Computed values

PBEsol run on Zr2PdPt3Al2 in P3m1 finished: compression modulus = 185 GPa
r2SCAN run on SiN2 in Pa-3, +1.5% uniaxial strain along [110], other dimensions held finished: average nearest-neighbor distance = 1.616 Å, smallest first-neighbour distance of silicon = 1.893 Å, longest Si–neighbour distance in the first coordination sphere = 1.912 Å
PBEsol run on MoN in P63/mmc, no. 194, -2.4% equibiaxial strain in (11-20) finished: lowest q = 0 optical phonon frequency ν_opt (minus sign if imaginary) = 122.1 cm^-1
r2SCAN+rVV10 run on CdGe2I6 in C2/m, no. 12 finished: lowest q = 0 optical phonon frequency ν_opt (minus sign if imaginary) = 37.09 cm^-1
PET-OMat-S (machine-learned potential) run on CaMg6Sc in P-6m2, no. 187 finished: Voigt–Reuss–Hill shear modulus = 17.64 GPa, Young's modulus (Voigt–Reuss–Hill average) = 45.18 GPa, C11 = 56.19 GPa, C12 = 29.91 GPa, C13 = 15.63 GPa, C33 = 73.96 GPa
BLYP run on Sc2NbZn in P4/mmm, no. 123 finished: calculated electronic band gap = 0.00 eV
r2SCAN run on AsNbO4 in I41/a finished: ρ_calc = 5.720 g cm⁻³, average nearest-neighbor distance = 1.939 Å, lattice parameter a = 5.028 Å, cell length c = 10.65 Å, mean distance between the arsenic site and the 8 closest atoms = 2.262 Å
r2SCAN run on BeZn3S2TeSe in Amm2, no. 38 finished: CBM effective mass = 0.21 m₀
r2SCAN run on IrCu in P4mm, no. 99 finished: calculated electronic band gap = 0.00 eV
MACE-MPA-0 (machine-learned potential) run on Zr4GaSi in I422, no. 97 finished: Voigt–Reuss–Hill shear modulus = 59.03 GPa, Young's modulus (Voigt–Reuss–Hill average) = 149.7 GPa, C11 = 167.3 GPa, C12 = 92.31 GPa, C13 = 74.02 GPa, C33 = 156.3 GPa
PBEsol run on Ca2SiSe4 in Ama2, no. 40 finished: CBM effective mass = 0.48 m₀
HSE06 run on In6GaSbAs6 in R3m, no. 160 finished: calculated E_g^dir = 0.242 eV
r2SCAN+SOC run on Hf3TiP4 in P3m1, no. 156, under 5 GPa finished: V/N = 16.8 A^3/atom
PET-OMAD-S (machine-learned potential) run on Nb2WAlC2 in P63mc finished: Voigt–Reuss–Hill shear modulus = 117.4 GPa, Young's modulus (Voigt–Reuss–Hill average) = 295.4 GPa, C11 = 330.1 GPa, C12 = 122.3 GPa, C13 = 147.7 GPa, C33 = 337.0 GPa
PBEsol run on Mg3ZnSi4As8 in P1, no. 1 finished: CBM effective mass = 0.15 m₀
r2SCAN run on YScCuAg in P4mm, no. 99 finished: density of states N(E) averaged over approximately E_F ± 0.2 eV = 0.611 states/eV per atom, Fermi velocity averaged over the Fermi surface = 4.570 10⁵ m/s, orientationally averaged unscreened plasma frequency = 4.213 eV, ħω_p,ab = 4.653 eV, c-axis unscreened plasma energy = 3.154 eV, bulk resistivity × MFP, directional mean = 13.91 10⁻¹⁶ Ω m²
r2SCAN+rVV10 run on Ni2Ta4S11O in Cm, no. 8 (remark: doubtful: it includes the strain energy of another functional's geometry) finished: E_mix (ref. NiTa2O6 and NiTa2S6, both P42/mnm) = 38.06 meV per atom
PET-MAD-S 1.6 (machine-learned potential) run on Mg2STe in R3m, no. 160, +1.5% equibiaxial strain in (0001) finished: mean κ_lat (T = 300 K) = 12.14 W m⁻¹ K⁻¹, lattice thermal conductivity κ_⊥ (normal to c) at 300 K = 13.33 W m⁻¹ K⁻¹, κ_L along the c axis at 300 K = 9.757 W m⁻¹ K⁻¹, isotopically pure lattice thermal conductivity κ_pure at 300 K, averaged over x, y and z = 12.84 W m⁻¹ K⁻¹
evGW0@PBEsol run on Cs2ZnSiTe4 in I-42m finished: calculated E_g^dir = 2.839 eV
HSE06 run on BaPtZnIn in R3m, no. 160, -0.75% [0001] uniaxial strain finished: V/N = 26.8 A^3/atom
r2SCAN run on FrCs2I3F6 in C2/m (remark: without LO-TO splitting) finished: maximum zone-center phonon frequency (no LO-TO splitting) = 449 cm^-1
HSE06 run on K2SiCl6 in Fm-3m, no. 225 finished: E_form = -1.59 eV atom⁻¹
LC-ωPBE run on chalcopyrite CuAlSe2 in I-42d, no. 122, +2.25% [110] uniaxial strain finished: calculated electronic band gap = 7.12 eV; vs experiment: unstrained CuAlSe2 (chalcopyrite, I-42d): band gap 2.7 eV (direct)
MACE-MPA-0 (machine-learned potential) run on Ti4Cr4CN3 in I4mm, no. 107 finished: aggregate shear-wave velocity V_S = 4.914 km s⁻¹, Debye temperature derived from elastic moduli = 739.8 K
LDA run on CaSnI4 in C2/m finished: compression modulus = 17 GPa
PBEsol run on LaRh2P2 in I4/mmm finished: density of states N(E) averaged over approximately E_F ± 0.2 eV = 0.747 states/eV per atom, Voigt–Reuss–Hill shear modulus = 41.33 GPa, Young's modulus (Voigt–Reuss–Hill average) = 109.6 GPa, C11 = 248.8 GPa, C12 = 106.0 GPa, C13 = 89.58 GPa
PET-OMat-S (machine-learned potential) run on Al5As4Sb in I-4, no. 82 finished: C44 = 48.13 GPa, ν_VRH = 0.253, empirical-model Hv = 5.628 GPa, polycrystalline longitudinal sound velocity = 5.496 km s⁻¹, aggregate shear-wave velocity V_S = 3.161 km s⁻¹, Debye temperature derived from elastic moduli = 358.6 K
r2SCAN run on Hg2Mg4SeTe5 in P3m1, -0.8% uniaxial strain along [11-20] finished: average transverse strain = 0.272 %
SevenNet-l3i5 (machine-learned potential) run on anti-CdI2-type Ti2O, -1% [1-100] uniaxial strain finished: lowest q = 0 optical phonon frequency ν_opt (minus sign if imaginary) = 186.4 cm^-1
LDA (VWN) run on NiIn2 in Fm-3m, no. 225, -1% equibiaxial strain in (001) finished: density of states N(E) averaged over approximately E_F ± 0.2 eV = 0.440 states/eV per atom, Fermi velocity averaged over the Fermi surface = 9.711 10⁵ m/s
PBEsol run on LiIr2Ge2 in I4/mmm finished: density of states N(E) averaged over approximately E_F ± 0.2 eV = 0.420 states/eV per atom, Voigt–Reuss–Hill shear modulus = 29.65 GPa, Young's modulus (Voigt–Reuss–Hill average) = 82.68 GPa, C11 = 200.1 GPa, C12 = 107.2 GPa, C13 = 90.10 GPa
r2SCAN+D3(BJ) run on MgCdO2 in R3m, no. 160, under 8 GPa (remark: doubtful) finished: ε_s = 7.0